Relaxed structures from a DFT study of Au on Co's site at the basal ⟨a⟩ edge dislocation in Co (P63/mmc)

They can include metastable forms and reference structures, such as a clean host or a free molecule. Learned potentials proposed many of the starting structures, and made any amorphous part.

The defect in the dipole's cell (AuCo743, net moment 1233 μB), relaxed in RPBE with the first 506 atoms held:
744
Lattice="39.1538 0 0 0.0682 24.4975 2.1788 0 0 8.7151" pbc="T T T"
Co 9.427 5.296 0.511
Co 12.111 5.293 0.528
Co 4.012 5.225 0.642
Co 6.728 5.303 0.561
Co 14.832 5.261 0.603
Co 38.115 0.956 0.746
Co 1.569 1.085 0.725
Co 17.309 1.12 0.718
Co 4.181 1.202 0.7
Co 14.694 1.227 0.691
Co 6.795 1.272 0.68
Co 9.428 1.291 0.673
Co 12.07 1.279 0.676
Co 25.227 4.828 0.71
Co 27.77 4.785 0.712
Co 30.311 4.782 0.713
Co 32.853 4.818 0.712
Co 22.678 4.904 0.705
Co 35.397 4.888 0.71
Co 20.113 5.01 0.694
Co 37.952 4.985 0.704
Co 1.378 5.101 0.686
Co 17.511 5.135 0.667
Co 35.516 0.841 0.763
Co 5.88 9.446 0.857
Co 10.704 9.447 0.927
Co 8.297 9.457 0.914
Co 13.114 9.45 0.887
Co 8.098 3.301 1.234
Co 10.758 3.294 1.22
Co 2.815 3.167 1.345
Co 16.056 3.208 1.316
Co 5.452 3.277 1.287
Co 13.414 3.287 1.257
Co 34.178 2.823 1.438
Co 36.756 2.914 1.421
Co 0.197 3.033 1.391
Co 18.688 3.068 1.37
Co 26.546 6.84 1.409
Co 29.05 6.818 1.407
Co 31.555 6.834 1.409
Co 24.046 6.899 1.417
Co 34.058 6.886 1.416
Co 21.556 6.989 1.432
Co 36.555 6.968 1.428
Co 39.034 7.077 1.449
Co 33.972 10.98 1.388
Co 36.426 11.074 1.426
Co 36.335 15.195 1.408
Co 19.091 7.109 1.463
Co 2.326 7.209 1.496
Co 16.668 7.256 1.538
Co 19.27 11.233 1.478
Co 38.873 11.199 1.466
Co 2.159 11.333 1.507
Co 16.831 11.371 1.524
Co 38.774 15.333 1.453
Co 2.073 15.455 1.482
Co 4.541 15.55 1.504
Co 16.923 15.485 1.489
Co 7.018 15.61 1.521
Co 9.498 15.634 1.53
Co 11.977 15.621 1.527
Co 14.454 15.571 1.511
Co 4.726 7.351 1.606
Co 4.603 11.448 1.552
Co 7.053 11.51 1.598
Co 9.497 11.519 1.625
Co 11.937 11.513 1.614
Co 14.385 11.471 1.573
Co 7.105 7.394 1.748
Co 14.284 7.38 1.679
Co 9.499 7.357 1.81
Co 11.901 7.366 1.789
Co 8.084 5.301 2.708
Co 10.768 5.293 2.689
Co 13.466 5.29 2.739
Co 2.685 5.163 2.847
Co 16.184 5.202 2.819
Co 5.364 5.279 2.782
Co 24.104 8.946 2.848
Co 26.58 8.887 2.831
Co 29.059 8.865 2.824
Co 31.539 8.88 2.83
Co 34.017 8.931 2.846
Co 36.408 13.135 2.837
Co 36.248 17.255 2.838
Co 36.815 0.895 2.934
Co 0.264 1.021 2.915
Co 2.875 1.147 2.892
Co 5.487 1.244 2.867
Co 16.001 1.18 2.883
Co 8.109 1.286 2.854
Co 10.75 1.288 2.852
Co 13.384 1.26 2.861
Co 26.499 4.802 2.89
Co 29.041 4.779 2.891
Co 31.582 4.795 2.891
Co 34.124 4.849 2.89
Co 23.953 4.862 2.887
Co 36.673 4.933 2.886
Co 0.084 5.042 2.875
Co 21.398 4.954 2.88
Co 18.818 5.07 2.862
Co 21.639 9.041 2.872
Co 36.488 9.019 2.867
Co 38.945 9.135 2.894
Co 19.189 9.169 2.905
Co 2.234 9.27 2.934
Co 38.848 13.268 2.879
Co 2.138 13.397 2.919
Co 16.854 13.429 2.932
Co 38.682 17.392 2.898
Co 2 17.507 2.923
Co 4.494 17.596 2.936
Co 14.507 17.618 2.94
Co 6.996 17.656 2.944
Co 9.501 17.681 2.947
Co 12.005 17.668 2.946
Co 1.774 21.559 2.94
Co 4.356 21.657 2.92
Co 6.929 21.723 2.91
Co 12.077 21.736 2.91
Co 14.652 21.68 2.919
Co 9.502 21.751 2.907
Co 16.754 9.315 2.956
Co 4.665 9.403 2.997
Co 14.325 9.43 3.032
Co 4.591 13.5 2.958
Co 14.402 13.522 2.971
Co 7.047 13.562 2.987
Co 9.499 13.581 2.998
Co 11.949 13.57 2.994
Co 38.328 21.434 2.974
Co 9.501 9.449 3.107
Co 7.091 9.462 3.068
Co 11.908 9.45 3.091
Co 6.774 3.299 3.437
Co 9.428 3.297 3.399
Co 12.088 3.293 3.412
Co 1.503 3.099 3.549
Co 17.375 3.14 3.523
Co 4.133 3.23 3.496
Co 14.736 3.26 3.465
Co 32.892 2.789 3.622
Co 35.466 2.864 3.609
Co 19.995 3.001 3.57
Co 38.051 2.971 3.586
Co 27.798 6.824 3.586
Co 30.302 6.821 3.586
Co 22.799 6.94 3.602
Co 25.295 6.865 3.591
Co 32.807 6.855 3.591
Co 35.308 6.923 3.6
Co 20.319 7.046 3.622
Co 37.798 7.02 3.615
Co 1.109 7.141 3.646
Co 32.744 10.949 3.552
Co 35.2 11.022 3.585
Co 37.65 11.134 3.625
Co 37.553 15.265 3.612
Co 0.845 15.397 3.647
Co 3.142 19.59 3.646
Co 15.861 19.616 3.647
Co 5.689 19.667 3.643
Co 8.231 19.712 3.642
Co 10.772 19.718 3.642
Co 13.314 19.685 3.644
Co 36.955 23.383 3.635
Co 0.411 23.512 3.613
Co 3.012 23.633 3.595
Co 5.606 23.722 3.579
Co 13.402 23.739 3.573
Co 15.998 23.662 3.589
Co 8.2 23.768 3.565
Co 10.802 23.773 3.561
Co 17.873 7.18 3.671
Co 3.531 7.281 3.721
Co 0.939 11.266 3.665
Co 18.051 11.304 3.68
Co 3.38 11.396 3.708
Co 15.61 11.429 3.727
Co 3.305 15.506 3.672
Co 15.69 15.533 3.68
Co 5.779 15.585 3.692
Co 8.258 15.627 3.706
Co 10.738 15.632 3.709
Co 13.216 15.601 3.699
Co 37.147 19.369 3.677
Co 0.583 19.487 3.654
Co 15.473 7.331 3.782
Co 5.828 11.487 3.755
Co 8.277 11.519 3.794
Co 10.717 11.517 3.803
Co 13.16 11.499 3.775
Co 5.916 7.396 3.861
Co 13.095 7.382 3.925
Co 8.299 7.373 3.97
Co 10.701 7.354 3.988
Co 6.728 5.302 4.919
Co 9.427 5.296 4.868
Co 12.111 5.294 4.886
Co 14.694 1.227 5.049
Co 6.795 1.272 5.037
Co 9.428 1.291 5.031
Co 12.07 1.279 5.034
Co 1.378 5.101 5.043
Co 17.511 5.135 5.024
Co 4.011 5.226 4.999
Co 14.831 5.261 4.96
Co 25.342 8.911 5.017
Co 27.82 8.871 5.004
Co 30.299 8.868 5.004
Co 32.779 8.901 5.016
Co 22.87 8.989 5.038
Co 35.254 8.971 5.035
Co 35.186 13.076 4.993
Co 37.628 13.2 5.037
Co 35.516 0.841 5.121
Co 38.115 0.956 5.104
Co 1.569 1.085 5.083
Co 17.309 1.12 5.075
Co 4.181 1.202 5.058
Co 25.227 4.828 5.067
Co 27.77 4.785 5.07
Co 30.311 4.782 5.07
Co 32.853 4.818 5.07
Co 22.678 4.904 5.063
Co 35.397 4.888 5.068
Co 20.113 5.01 5.052
Co 37.952 4.985 5.061
Co 20.412 9.102 5.065
Co 37.719 9.074 5.058
Co 1.014 9.201 5.09
Co 17.97 9.241 5.106
Co 3.45 9.34 5.14
Co 0.915 13.334 5.078
Co 18.077 13.368 5.088
Co 3.363 13.453 5.117
Co 15.628 13.481 5.131
Co 37.459 17.326 5.054
Co 0.76 17.452 5.092
Co 3.245 17.555 5.109
Co 5.744 17.63 5.119
Co 13.257 17.647 5.123
Co 15.755 17.58 5.113
Co 8.248 17.673 5.125
Co 10.753 17.679 5.126
Co 0.477 21.499 5.134
Co 3.067 21.612 5.108
Co 15.941 21.639 5.106
Co 5.642 21.695 5.093
Co 8.215 21.742 5.087
Co 10.789 21.749 5.087
Co 13.364 21.713 5.092
Co 5.88 9.446 5.214
Co 15.539 9.382 5.171
Co 13.114 9.45 5.245
Co 5.819 13.536 5.153
Co 8.274 13.576 5.174
Co 10.724 13.579 5.176
Co 13.175 13.552 5.164
Co 37.018 21.367 5.176
Co 10.704 9.447 5.285
Co 8.297 9.457 5.272
Co 5.452 3.278 5.645
Co 8.099 3.301 5.591
Co 10.759 3.294 5.577
Co 13.414 3.287 5.615
Co 0.197 3.033 5.748
Co 18.688 3.068 5.727
Co 2.815 3.167 5.703
Co 16.056 3.208 5.674
Co 33.972 10.98 5.746
Co 6.902 23.75 5.75
Co 9.5 23.775 5.739
Co 12.103 23.761 5.744
Co 34.178 2.823 5.795
Co 36.756 2.914 5.778
Co 26.546 6.84 5.767
Co 29.05 6.818 5.765
Co 31.555 6.834 5.767
Co 24.046 6.899 5.774
Co 34.058 6.886 5.774
Co 21.556 6.989 5.789
Co 36.555 6.968 5.786
Co 19.091 7.109 5.82
Co 39.034 7.077 5.806
Co 36.426 11.074 5.784
Co 19.27 11.233 5.835
Co 38.873 11.199 5.823
Co 36.335 15.195 5.766
Co 38.774 15.333 5.81
Co 2.073 15.455 5.839
Co 16.923 15.485 5.847
Co 38.447 19.429 5.842
Co 1.865 19.542 5.828
Co 4.416 19.633 5.823
Co 6.96 19.694 5.821
Co 9.501 19.72 5.82
Co 12.043 19.706 5.822
Co 14.587 19.655 5.824
Co 35.649 23.324 5.827
Co 38.261 23.447 5.803
Co 1.712 23.575 5.783
Co 17.298 23.608 5.777
Co 4.309 23.683 5.766
Co 14.7 23.706 5.76
Co 2.326 7.209 5.854
Co 16.668 7.256 5.895
Co 2.159 11.333 5.865
Co 4.603 11.448 5.91
Co 16.831 11.371 5.882
Co 14.385 11.471 5.93
Co 4.541 15.55 5.861
Co 7.018 15.61 5.879
Co 9.498 15.634 5.888
Co 11.977 15.621 5.884
Co 14.454 15.571 5.869
Co 4.726 7.352 5.964
Co 14.284 7.38 6.036
Co 7.053 11.51 5.956
Co 9.497 11.519 5.982
Co 11.937 11.513 5.972
Co 7.105 7.393 6.106
Co 11.901 7.366 6.147
Co 9.498 7.357 6.167
Co 10.768 5.293 7.047
Co 5.364 5.28 7.14
Co 8.084 5.301 7.065
Co 13.467 5.29 7.097
Co 2.875 1.147 7.249
Co 5.487 1.244 7.225
Co 16.001 1.18 7.24
Co 8.109 1.286 7.211
Co 10.75 1.288 7.21
Co 13.385 1.26 7.218
Co 26.499 4.802 7.247
Co 29.041 4.779 7.249
Co 31.582 4.795 7.249
Co 34.124 4.849 7.248
Co 23.953 4.862 7.244
Co 36.673 4.933 7.244
Co 0.084 5.042 7.233
Co 21.398 4.954 7.237
Co 18.818 5.07 7.22
Co 2.685 5.163 7.205
Co 16.184 5.202 7.176
Co 24.104 8.946 7.205
Co 26.58 8.887 7.188
Co 29.059 8.865 7.181
Co 31.539 8.88 7.188
Co 34.017 8.931 7.204
Co 21.639 9.041 7.229
Co 36.488 9.019 7.225
Co 36.408 13.135 7.194
Co 38.848 13.268 7.237
Co 36.248 17.255 7.195
Co 36.815 0.895 7.292
Co 0.264 1.021 7.273
Co 38.945 9.135 7.252
Co 19.189 9.169 7.262
Co 2.234 9.27 7.291
Co 16.754 9.314 7.314
Co 2.138 13.397 7.276
Co 16.854 13.429 7.289
Co 4.591 13.5 7.315
Co 14.402 13.522 7.328
Co 7.047 13.562 7.345
Co 38.682 17.392 7.256
Co 2 17.507 7.28
Co 4.494 17.596 7.293
Co 14.507 17.618 7.297
Co 6.996 17.656 7.302
Co 9.501 17.681 7.305
Co 12.005 17.668 7.304
Co 38.328 21.434 7.332
Co 1.774 21.558 7.298
Co 4.356 21.658 7.278
Co 6.929 21.723 7.268
Co 12.077 21.736 7.267
Co 14.652 21.68 7.276
Co 9.502 21.751 7.265
Co 4.665 9.403 7.354
Co 14.325 9.43 7.389
Co 7.091 9.461 7.426
Co 11.908 9.45 7.449
Co 9.499 13.581 7.356
Co 11.949 13.57 7.351
Co 9.501 9.449 7.464
Co 6.773 3.299 7.794
Co 9.428 3.296 7.756
Co 12.088 3.293 7.769
Co 14.736 3.26 7.823
Co 19.995 3.001 7.927
Co 38.051 2.971 7.944
Co 1.503 3.099 7.906
Co 17.375 3.14 7.881
Co 4.133 3.23 7.853
Co 27.798 6.824 7.944
Co 30.302 6.821 7.944
Co 25.295 6.865 7.948
Co 32.807 6.855 7.948
Co 32.744 10.949 7.909
Co 35.2 11.022 7.943
Co 5.605 23.722 7.937
Co 13.402 23.739 7.93
Co 15.998 23.662 7.947
Co 8.2 23.768 7.922
Co 10.802 23.773 7.919
Co 32.892 2.789 7.979
Co 35.466 2.864 7.967
Co 22.799 6.94 7.959
Co 35.308 6.923 7.958
Co 20.319 7.046 7.98
Co 37.798 7.02 7.973
Co 1.109 7.141 8.003
Co 17.873 7.18 8.028
Co 37.65 11.134 7.982
Co 0.939 11.266 8.022
Co 18.051 11.304 8.037
Co 37.553 15.265 7.969
Co 0.845 15.397 8.005
Co 3.305 15.506 8.03
Co 15.69 15.532 8.037
Co 5.779 15.585 8.049
Co 37.147 19.368 8.035
Co 0.583 19.487 8.012
Co 3.142 19.59 8.003
Co 15.861 19.616 8.005
Co 5.689 19.667 8
Co 8.231 19.712 7.999
Co 10.772 19.718 8
Co 13.314 19.685 8.001
Co 36.955 23.383 7.993
Co 0.411 23.512 7.971
Co 3.012 23.633 7.953
Co 3.531 7.281 8.078
Co 15.473 7.33 8.139
Co 3.38 11.396 8.066
Co 15.61 11.429 8.085
Co 5.828 11.487 8.112
Co 13.16 11.5 8.132
Co 8.258 15.627 8.063
Co 10.738 15.632 8.067
Co 13.216 15.601 8.056
Co 5.916 7.397 8.218
Co 8.276 11.519 8.152
Co 10.717 11.517 8.16
Co 8.298 7.372 8.327
Co 10.701 7.354 8.346
Co 13.095 7.382 8.282
Co 35.186 13.076 9.35
Co 25.342 8.911 9.374
Co 27.82 8.871 9.362
Co 30.299 8.868 9.361
Co 32.779 8.901 9.373
Co 22.87 8.989 9.395
Co 35.254 8.971 9.392
Co 20.412 9.102 9.423
Co 37.719 9.074 9.416
Co 1.014 9.201 9.448
Co 37.628 13.2 9.395
Co 0.915 13.334 9.435
Co 18.077 13.368 9.446
Co 37.459 17.326 9.411
Co 0.76 17.452 9.449
Co 5.642 21.695 9.45
Co 8.215 21.742 9.444
Co 10.789 21.749 9.444
Co 13.364 21.713 9.449
Co 17.97 9.241 9.464
Co 3.45 9.34 9.498
Co 15.539 9.382 9.529
Co 3.363 13.453 9.475
Co 5.819 13.536 9.511
Co 15.628 13.481 9.489
Co 8.274 13.576 9.531
Co 10.724 13.579 9.534
Co 13.175 13.551 9.521
Co 3.245 17.555 9.466
Co 5.744 17.63 9.477
Co 13.257 17.647 9.48
Co 15.755 17.58 9.471
Co 8.248 17.673 9.482
Co 10.753 17.679 9.484
Co 37.018 21.367 9.533
Co 0.477 21.499 9.492
Co 3.066 21.612 9.465
Co 15.941 21.639 9.463
Co 1.712 23.575 10.14
Co 17.298 23.608 10.134
Co 4.309 23.683 10.124
Co 6.902 23.75 10.108
Co 14.7 23.706 10.117
Co 9.5 23.776 10.097
Co 12.103 23.761 10.102
Co 38.447 19.429 10.2
Co 1.865 19.542 10.185
Co 4.416 19.632 10.18
Co 6.96 19.694 10.178
Co 9.501 19.72 10.178
Co 12.043 19.706 10.179
Co 14.587 19.655 10.181
Co 35.649 23.324 10.184
Co 38.261 23.447 10.16
Co 19.919 0.993 0.739
Co 27.726 0.731 0.788
Co 30.332 0.732 0.789
Co 25.122 0.776 0.773
Co 32.926 0.765 0.778
Co 22.522 0.874 0.756
Co 33.907 15.072 1.343
Co 29.031 2.749 1.446
Co 23.88 2.84 1.43
Co 26.456 2.771 1.442
Co 31.606 2.768 1.445
Co 21.293 2.943 1.407
Co 26.615 10.928 1.364
Co 29.068 10.911 1.358
Co 31.518 10.928 1.364
Co 24.16 10.991 1.395
Co 21.71 11.101 1.437
Co 24.252 15.099 1.357
Co 21.819 15.227 1.421
Co 19.379 15.365 1.461
Co 26.72 16.955 2.58
Co 29.094 17.148 2.555
Co 31.484 17.107 2.591
Co 29.078 12.964 2.731
Co 31.516 12.98 2.75
Co 33.859 17.121 2.716
Co 24.337 17.156 2.744
Co 24.173 13.035 2.797
Co 26.633 12.968 2.754
Co 33.964 13.029 2.792
Co 21.736 13.167 2.846
Co 23.826 0.824 2.946
Co 34.221 0.797 2.949
Co 21.223 0.928 2.928
Co 18.614 1.058 2.907
Co 19.299 13.302 2.888
Co 21.924 17.289 2.854
Co 19.479 17.423 2.903
Co 17.001 17.533 2.926
Co 17.227 21.59 2.933
Co 26.423 0.748 2.962
Co 29.027 0.731 2.972
Co 31.629 0.743 2.964
Co 22.419 21.347 3
Co 25.025 21.294 3.036
Co 35.706 21.302 3.021
Co 19.814 21.472 2.958
Co 30.436 21.205 3.119
Co 33.073 21.21 3.076
Co 27.803 21.258 3.098
Co 27.885 15.008 3.45
Co 30.284 15.04 3.44
Co 27.843 10.915 3.539
Co 30.293 10.915 3.539
Co 25.459 15.004 3.493
Co 32.696 15.04 3.487
Co 25.169 2.801 3.616
Co 27.743 2.755 3.624
Co 30.32 2.754 3.625
Co 22.588 2.888 3.599
Co 22.933 11.04 3.594
Co 25.387 10.955 3.557
Co 20.489 11.166 3.636
Co 35.122 15.127 3.557
Co 23.04 15.164 3.568
Co 20.602 15.299 3.621
Co 21.197 23.423 3.626
Co 18.594 23.549 3.606
Co 18.154 15.428 3.654
Co 34.502 19.246 3.73
Co 23.559 19.282 3.692
Co 20.978 19.402 3.668
Co 18.408 19.517 3.652
Co 26.444 23.232 3.663
Co 29.104 23.217 3.681
Co 31.734 23.225 3.677
Co 23.806 23.307 3.653
Co 34.346 23.277 3.66
Au 26.346 19.184 3.776
Co 29.148 19.21 3.846
Co 31.79 19.193 3.809
Co 30.292 17.128 4.74
Co 27.897 17.096 4.757
Co 32.673 17.097 4.824
Co 27.853 12.961 4.922
Co 30.293 12.972 4.915
Co 32.739 12.997 4.948
Co 25.486 16.987 4.872
Co 25.404 12.993 4.96
Co 22.954 13.093 4.998
Co 20.517 13.233 5.046
Co 23.12 17.222 4.989
Co 35.05 17.183 4.964
Co 27.723 0.73 5.149
Co 30.329 0.729 5.149
Co 25.126 0.775 5.134
Co 32.926 0.764 5.136
Co 22.524 0.869 5.114
Co 19.919 0.991 5.096
Co 20.702 17.359 5.062
Co 18.241 17.481 5.095
Co 18.52 21.533 5.123
Co 34.39 21.245 5.227
Co 23.755 21.265 5.221
Co 21.123 21.405 5.157
Co 29.103 21.208 5.314
Co 31.752 21.199 5.28
Co 26.422 21.256 5.34
Co 29.083 15.036 5.614
Co 31.488 15.033 5.638
Co 26.615 10.93 5.725
Co 29.069 10.911 5.716
Co 31.518 10.927 5.722
Co 26.675 15.014 5.654
Co 24.237 15.066 5.718
Co 33.907 15.071 5.701
Co 29.031 2.748 5.803
Co 23.88 2.839 5.786
Co 26.456 2.773 5.8
Co 31.606 2.767 5.803
Co 21.294 2.942 5.764
Co 24.158 10.991 5.754
Co 21.709 11.099 5.794
Co 21.818 15.229 5.777
Co 19.378 15.366 5.818
Co 19.691 19.461 5.836
Co 17.132 19.569 5.828
Co 33.041 23.242 5.849
Co 25.122 23.254 5.839
Co 22.509 23.356 5.814
Co 19.897 23.484 5.793
Co 22.283 19.338 5.859
Co 35.836 19.306 5.877
Co 27.775 23.215 5.853
Co 30.419 23.217 5.857
Co 24.952 19.185 6.001
Co 30.455 19.197 6.015
Co 33.146 19.205 5.951
Co 27.81 19.198 6.062
Co 29.093 17.125 6.912
Co 31.484 17.109 6.949
Co 26.691 17.118 6.957
Co 26.628 12.974 7.12
Co 29.073 12.97 7.092
Co 31.514 12.98 7.107
Co 33.964 13.029 7.149
Co 24.305 17.107 7.109
Co 33.86 17.12 7.074
Co 24.179 13.038 7.161
Co 21.737 13.162 7.201
Co 19.298 13.302 7.246
Co 21.915 17.29 7.214
Co 26.424 0.748 7.319
Co 29.029 0.724 7.329
Co 31.63 0.741 7.321
Co 23.822 0.819 7.301
Co 34.222 0.798 7.307
Co 21.22 0.929 7.283
Co 18.613 1.059 7.264
Co 19.475 17.422 7.261
Co 17 17.533 7.284
Co 19.816 21.471 7.315
Co 17.227 21.59 7.291
Co 25.075 21.217 7.445
Co 33.073 21.209 7.433
Co 22.431 21.334 7.358
Co 35.706 21.301 7.378
Co 27.761 21.204 7.5
Co 30.428 21.2 7.476
Co 27.878 15.034 7.796
Co 30.283 15.038 7.801
Co 32.695 15.04 7.845
Co 27.842 10.914 7.895
Co 30.292 10.917 7.896
Co 25.387 10.954 7.914
Co 25.461 15.049 7.855
Co 23.028 15.146 7.933
Co 35.122 15.126 7.915
Co 25.169 2.8 7.973
Co 27.744 2.754 7.98
Co 30.319 2.753 7.982
Co 22.589 2.887 7.955
Co 22.933 11.042 7.953
Co 20.489 11.165 7.994
Co 20.599 15.298 7.979
Co 18.153 15.427 8.012
Co 20.981 19.402 8.022
Co 18.408 19.517 8.009
Co 26.444 23.221 8.025
Co 29.094 23.212 8.032
Co 31.732 23.221 8.033
Co 23.816 23.304 8.001
Co 34.346 23.277 8.018
Co 21.202 23.418 7.98
Co 18.595 23.549 7.963
Co 34.501 19.245 8.087
Co 23.6 19.262 8.061
Co 26.379 19.205 8.158
Co 29.114 19.196 8.194
Co 31.788 19.195 8.167
Co 27.891 17.12 9.087
Co 30.288 17.13 9.099
Co 25.514 17.124 9.2
Co 32.672 17.098 9.181
Co 25.398 12.995 9.314
Co 27.859 12.961 9.275
Co 30.294 12.975 9.274
Co 32.739 12.997 9.305
Co 23.124 17.211 9.349
Co 35.049 17.183 9.322
Co 22.956 13.099 9.361
Co 20.518 13.233 9.403
Co 20.703 17.36 9.421
Co 18.242 17.481 9.453
Co 21.114 21.41 9.512
Co 18.518 21.533 9.479
Co 26.415 21.195 9.648
Co 31.756 21.201 9.637
Co 34.391 21.245 9.584
Co 23.725 21.291 9.555
Co 29.111 21.208 9.657
Co 26.671 14.997 9.979
Co 29.078 15.044 9.974
Co 31.487 15.033 9.995
Co 24.869 19.247 10.214
Co 22.267 19.341 10.214
Co 35.836 19.306 10.235
Co 19.687 19.462 10.193
Co 17.131 19.569 10.185
Co 27.769 23.21 10.204
Co 30.418 23.214 10.214
Co 33.041 23.243 10.206
Co 25.124 23.257 10.187
Co 22.503 23.364 10.172
Co 19.896 23.486 10.151
Co 27.824 19.204 10.308
Co 33.147 19.205 10.307
Co 30.455 19.199 10.369
